r2SCAN+rVV10 gives a C atom (bonded to 3 H and Si, and to Hf of the surface) of intact adsorbed SiMe4 on clean m-HfO2(001) (adsorbed at an areal density of 0.95/nm²) (remark: the surface is metastable, as it has a lower form) a shortest bond length C-H of 1.09 Å, a longest bond length C-H of 1.10 Å, a bond length C-Si of 1.90 Å, a bond length C-Hf (to the surface) of 2.75 Å and a height above the adsorbate-free surface's top heavy atom of 1.5 Å.